Calculated properties

We ran DFT (r2SCAN) on an In atom (bonded to 5 O; 3.95 Å from the defect) at interstitial H (charge +1; as a hydroxyl; nearest metals Zn at 2.5 Å, Ga at 2.7 Å, In at 2.8 Å, Zn at 2.9 Å and Zn at 3.0 Å) in a-InGaZnO4 (low density, 5.53 g/cc) (remark: such values missed their lab check, which had only other elements; a learned potential made the glass) and found that its ¹¹⁵In quadrupolar coupling constant C_Q is 303 MHz and its asymmetry parameter η of the electric field gradient tensor is 0.52.